Calculated properties

DFT (r2SCAN) predicts that Ti2Nb2N3 [C2/m] has a mean Nb-site bond distance (CN = 4) of 2.183 Å.
DFT (r2SCAN) gives Nb3C2 [C2/m] a mean Nb-site bond distance (CN = 4) of 2.199 Å.
DFT (r2SCAN) predicts that Rb4NbO4 [C2/m] has a mean Nb-site bond distance (CN = 4) of 1.945 Å.